Q: What does DFT (PBE) give for the (11-20) surface of NiSnSb2 (R3m) (t_film = 4.2 Å)?
A: The density of states within about 0.2 eV of the Fermi level is 1.032 states/eV per atom.

Q: What does PBE+D3(BJ) give for the (11-20) surface of Ga3SbAs2 (P3m1) (t_film = 6.3 Å) (remark: doubtful: it includes the strain energy of another functional's geometry)?
A: The surface energy is 0.73 J/m2.

Task: estimate the DFT (r2SCAN) result for a neutral Cu monovacancy (V(Cu)) (site 2 of 3) in η2-AlCu (30-site supercell) (remark: doubtful).
Answer: density of states within about 0.4 eV of the Fermi level 0.191 states/eV per atom

Q: What does DFT (PBE) give for a neutral As monovacancy (V(As)) (site 3 of 6) in In5AlAs6 (P3m1) (36-site supercell) (remark: doubtful)?
A: The net spin moment of the cell is 0.941 μB.

Task: estimate the rev-vdW-DF2 result for a free-standing 2D crystal of WMo3O12 (Cm) (thickness of 2 layers).
Answer: hole mass (harmonic mean over directions) 1.218 m_e

Q: What does MACE-MPA-0 (machine-learned potential) give for the (1 0 0) surface of LuNi2B2C (I4/mmm) (t_film = 6.9 Å)?
A: The surface energy is 2.03 J/m2.

Task: estimate the DFT (PBE) result for a neutral Si monovacancy (V(Si)) (site 8 of 8) in HfTi7Si8 (Pm) (32-site supercell).
Answer: density of states within about 0.4 eV of the Fermi level 0.544 states/eV per atom

Task: estimate the PBE+D3(BJ) result for the (100) surface of BaCdSbF (P4/nmm) (4.6 Å film) (remark: doubtful: it includes the strain energy of another functional's geometry).
Answer: surface energy 0.71 J/m2

Q: What does WC give for Al8N5P3 (P3m1)?
A: The density of states within about 0.4 eV of the Fermi level is 0.060 states/eV per atom.

Task: estimate the DFT (PBE) result for the (111) surface of AuCu3-type YSn3 (Pm-3m) (8.1 Å film).
Answer: work function 3.99 eV

Q: What does DFT (PBE) give for a neutral Ta-on-Li antisite (site 1 of 2) in Li2TaNbO6 (R3) (40-atom cell)?
A: The net spin moment of the cell is 1.997 μB and the largest spin moment on one atom is 0.320 μB.

Q: What does DFT (PBEsol) give for Ge2BiSbTe2Se3 (Cm)?
A: The volume is 27.9 Å³/atom.

Task: estimate the rVV10 result for a free-standing 2D crystal of InSbSe3 (R3m) (thickness of 2 layers).
Answer: cleavage energy 0.42 J/m2

Q: What does DFT (r2SCAN) give for a sheet of Ta2Sn2Se5S3 (remark: doubtful)?
A: The work function is 5.31 eV.

Task: estimate the HSE06@PBE result for a free-standing 2D crystal of Ge2SSe (Pmc21) (1-layer slab).
Answer: electron affinity 3.08 eV

Q: What does DFT (PBEsol) give for the (110) surface of Si2N2O (Cmc21) (14.1 Å film)?
A: The surface energy is 1.93 J/m2.

Q: What does DFT (PBEsol) give for a (110)-oriented slab of RuTi (thickness of about 9 Å, with substitution of the outermost Ru by Ir)?
A: The density of states within about 0.2 eV of the Fermi level is 0.532 states/eV per atom.

Task: estimate the DFT (PBE) result for the (0 1 0) surface of W3Ag (Cmmm) (t_film = 6.6 Å).
Answer: work function 4.71 eV

Q: What does DFT-LDA give for the (1 0 0) surface of SnSiO4 (P-421m) (t_film = 6.8 Å)?
A: The theoretical smallest direct gap is 1.745 eV.

Q: What does RPBE give for the (1 1 0) surface of IrCoAl2 (Fm-3m) (t_film = 8.3 Å)?
A: The work function is 4.81 eV.

Task: estimate the PET-OMat-S (machine-learned potential) result for the (10-10) surface of wurtzite GaP (t_film = 10.1 Å).
Answer: surface energy 0.64 J/m2
In the lab, GaP (zinc-blende, F-43m) shows a surface energy of 1.9 J/m² ((110) face).

Task: estimate the rev-vdW-DF2 result for a sheet of MoSeTe (P63mc) (4 layers).
Answer: mean distance to the nearest neighbour 2.610 Å, height between the outermost atoms 23.77 Å and mean spacing of the layers 6.760 Å

Task: estimate the DFT (PBEsol) result for LuHf2Zr (P-6m2).
Answer: lattice constant a 3.221 Å, lattice constant c 10.19 Å, density 11.30 g/cm³, mean distance to the nearest neighbour 3.125 Å and shortest distance between two atoms 3.096 Å

Task: estimate the DFT (PBE) result for WSiC2 (P63mc).
Answer: density of states within about 0.4 eV of the Fermi level 0.450 states/eV per atom

Q: What does hybrid DFT (HSE06) give for the (110) surface of InN (F-43m) (8.8 Å film)?
A: The electron affinity is 4.66 eV.
Experiment gives InN (P63mc) an electron affinity of 5.7 eV.

Task: estimate the DFT (PBEsol) result for Sr3Si6N2O12 (P-3).
Answer: volume 12.7 Å³/atom

Task: estimate the DFT (PBEsol) result for a Ge dopant on an As site (Ge(As)) (site 4 of 6) in In2GaAs3 (P3m1) (16.7% Ge doping).
Answer: lattice constant a 4.191 Å, lattice constant c 20.87 Å, mean distance from the doped site to its 4 nearest neighbours 2.515 Å and change in volume per atom 0.125 %

Q: What does revTPSS give for a free-standing 2D crystal of CdSnS2 (R3m) (thickness of 2 layers) (remark: doubtful)?
A: The ionization potential is 6.21 eV.

Task: estimate the EAM (force field) result for W4Mo (R-3m).
Answer: volume 15.9 Å³/atom

Q: What does WC give for the (0 0 1) surface of rock-salt LaP (Fm-3m) (t_film = 18.1 Å) (remark: doubtful)?
A: The density of states within about 0.2 eV of the Fermi level is 0.070 states/eV per atom.

Q: What does DFT (r2SCAN) give for W3MoS8 (Imm2) (remark: doubtful)?
A: The electron effective mass is 0.55 m_e.

Q: What does DFT (PBEsol) give for the (1 1 0) surface of Fe5Co4Ni (P4/mmm) (t_film = 5.9 Å)?
A: The work function is 4.97 eV.